Simulation summary

Tl₂Cu₂ZrTe₄ in C222 / DFT-HSE06 / calculated VBM–CBM gap: 1.1 eV
diamond cubic silicon / evGW0 / calculated VBM–CBM gap: 1.4 eV; vs experiment: band gap 1.12 eV (cubic, 298 K)
Li₂SrI₄ in C2/m / DFT-HSE06 / calculated VBM–CBM gap: 5.0 eV
Ca2RuGe2 in C2/m / DFT-HSE06 / calculated VBM–CBM gap: 0.0 eV